r2SCAN+U+rVV10 run on ZnMnIn2Br6 (zinc manganese indium bromide) (P1, no. 1) finished: energy above the convex hull = 61 meV/atom, theoretical density = 4.18 g/cm³
DFT-r2SCAN run on RhPdSb4 (rhodium palladium antimonide) (P2_1/c, no. 14) finished: mean Bader atomic volume of rhodium = 19.5 Å³, mean Bader atomic volume of palladium = 20.1 Å³, mean Bader atomic volume of antimony = 24.1 Å³
r2SCAN+rVV10 run on FrIn3I8 (francium indium iodide) (P-3m1, no. 164) finished: E_f = -0.72 eV per atom
DFT-r2SCAN run on CsZnPO4 (Pna2_1, no. 33) finished: m_e* along b = 0.44 m_0, electron m* (∥ c) = 0.46 m_0, conduction-band effective mass along a = 0.51 m_0
r2SCAN+U+rVV10 run on RbHgFe2Cl8 (rubidium mercury iron chloride) (C2/m, no. 12) finished: volume = 27.9 A^3/atom
DFT-r2SCAN run on Sr2IrGa6 (P-3m1) finished: density of states at the Fermi level = 0.32 per eV per atom
DFT-r2SCAN run on MgZr6Rh5 intermetallic (Immm, no. 71) finished: ε_2 at 3 eV excluding the intraband (Drude) term = 13, ε_2 at 5 eV excluding the intraband (Drude) term = 12
r2SCAN+rVV10 run on La4Se7S (P1, no. 1) finished: principal component of the electric field gradient at the sulfur site = -2.78 ×10²¹ V/m², asymmetry parameter of the electric field gradient at S = 0.71, modulus of the sulfur nuclear quadrupole coupling e²Qq/h = 4.66 MHz, highest NQR transition frequency for S = 2.52 MHz
DFT-r2SCAN run on Sc4Ir2Si (scandium iridium silicide) (R-3m, no. 166) finished: E_f = -0.86 eV per atom
DFT-r2SCAN run on zinc-blende GeSi finished: CBM effective mass = 0.29 m_0
r2SCAN+rVV10 run on C4H24B2MgN4 (P2_12_12, no. 18) finished: average N Bader charge = -1.23 e, average H Bader charge = -0.07 e, average Mg Bader charge = 1.72 e, average B Bader charge = 1.78 e, average C Bader charge = 0.33 e
r2SCAN+rVV10 run on CoTeS (P3m1, no. 156) finished: CIELAB lightness = 78, colour parameter a* = -6, color parameter b* = 5, chroma (C*_ab) = 7
DFT-r2SCAN run on Y3SbS2 (P-3m1, no. 164) finished: plasma frequency = 3.41 eV, v_F,rms = 5.33 ×10⁵ m/s, ρ_0λ product = 24.8 ×10⁻¹⁶ Ω m², ω_p,min = 2.93 eV, largest principal value of ω_p = 3.63 eV, ρ_0λ along the best axis = 21.6 ×10⁻¹⁶ Ω m²
r2SCAN+U+rVV10 run on TiBrCl2 (Amm2) finished: E_f = -1.71 eV per atom
r2SCAN+U+rVV10 run on AgCoCl4 (silver cobalt chloride) (P2/c, no. 13) finished: theoretical minimum direct band gap = 0.43 eV
DFT-r2SCAN run on La3Rh9Sn3Si2 (P-62m) finished: principal component of the electric field gradient at the silicon site = -1.68 ×10²¹ V/m², asymmetry parameter of the electric field gradient at Si = 0.00
DFT-r2SCAN run on ScSn2 intermetallic (I4_1/amd, no. 141) finished: mean Bader atomic volume of scandium = 12.9 Å³, mean Bader atomic volume of tin = 28.8 Å³
DFT-r2SCAN run on Sr2Zn3InGa4 intermetallic (P-4m2, no. 115) finished: ε_2 at 3 eV excluding the intraband (Drude) term = 18, ε_2 at 5 eV excluding the intraband (Drude) term = 4.8
r2SCAN+rVV10 run on Sn4AsSe7 (Cm, no. 8) finished: density of states at the Fermi level = 0.33 per eV per atom
DFT-r2SCAN run on PdAgAu2 (Fm-3m) finished: shortest Ag–Au bond length = 2.80 Å, shortest Pd–Au bond length = 2.80 Å
r2SCAN+rVV10 run on In2P2S6 (Pc) finished: CBM effective mass = 1.60 m_0
DFT-r2SCAN run on Y2Cu3Al (Fmmm) finished: ε_1 at 633 nm = -12, imaginary relative permittivity (2nk) at 633 nm = 7.9
r2SCAN+rVV10 shifted to the HSE06 gap run on Ag2GaAsSe4 (I-4, no. 82) finished: theoretical optical absorption onset relative to E_g = 0.32 eV, E_onset (direct absorption, α = 10/μm) = 1.87 eV, direct contribution to the absorption coefficient at 589 nm = 29 per μm, theoretical maximum power conversion efficiency of a 0.5 μm thick solar cell from direct absorption = 22.0 %
r2SCAN+rVV10 run on Ba2YMnS5 (barium yttrium manganese sulfide) (Cmc2_1, no. 36) finished: CBM effective mass = 3.00 m_0